First-principles data

Within MS-B86bl, Sc5Sb4S (#71) (uniaxial strain ∥ [010]: -2.4%) is found to have a calculated band gap of 0.00 eV.